First-principles data

[PBE] SnZrSSe3 (Cm, monoclinic), Nb replacing Zr (site 2 of 2), 1 in every 6 substituted (remark: doubtful: the moment doesn't fit the electron count, so bands are partly filled on this k-mesh): calculated HOMO-LUMO gap = 0.000 eV
[PBE+D3(BJ)] ordered W0.5Mo0.5Se2 (P-6m2, hexagonal), Sb replacing Mo, -1.6% (0001) epitaxial strain, dopant fraction 1/4: calculated HOMO-LUMO gap = 0.000 eV
[r²SCAN] Zn5Mg2O7 (R3m, rhombohedral), La replacing Mg (site 2 of 2), 1 in every 6 substituted: calculated HOMO-LUMO gap = 0.000 eV
[LDA] ordered Sn0.5Ge0.5S0.5Se0.5 (R3m, rhombohedral), neutral native Se interstitial, cell size N_atoms = 28: calculated HOMO-LUMO gap = 0.000 eV
[PBE] ordered In0.625Ga0.25Al0.125Sb (Amm2, orthorhombic): calculated HOMO-LUMO gap = 0.000 eV
[rVV10] C (Fmmm): calculated HOMO-LUMO gap = 0.000 eV
[rVV10] CrMo3S4Se4 (P3m1, trigonal): calculated HOMO-LUMO gap = 0.000 eV
[rev-vdW-DF2] WMoSTe3 (P3m1), neutral Te vacancy (site 2 of 3), 24-atom cell: calculated HOMO-LUMO gap = 0.163 eV
[PBEsol] Al2Ga3NP4 (Cm, monoclinic), neutral native Ga interstitial, cell size N_atoms = 30: calculated HOMO-LUMO gap = 0.000 eV
[vdW-DF-C09] Sr2InAl7 (C2): calculated HOMO-LUMO gap = 0.000 eV
[GFN1-xTB (tight binding)] ordered W0.75Mo0.25S2 (Pmm2, orthorhombic), neutral missing W atom (site 3 of 3), cell size N_atoms = 24 (remark: doubtful: it relaxed to a cell whose proportions differ from the given one's by over 8%): calculated HOMO-LUMO gap = 0.033 eV
[HSE06] anticotunnite caesium selenide, neutral interstitial H, cell size N_atoms = 24: calculated HOMO-LUMO gap = 1.335 eV, total magnetization of the cell = 1 μB, maximum site-projected spin moment = 0.205 μB